According to HISS, interstitial H near the interface of nitrided SiO2 on 4H-SiC(11-20) (0.2 Å into the 4H-SiC from interface 1, bonded to 1 N at charge +1, bonded to 1 Si at charge -1) (remark: one site in one model; shallow levels aren't counted) has a q(EF = E_VBM), 4H-SiC of 1 e and a stable charge state for EF at the 4H-SiC conduction band minimum of -1 e.